{"compound": "WGaS4", "space_group": "C2/m", "method": "r²SCAN", "average bond length from Ga to its 5 closest atoms [Å]": 2.376}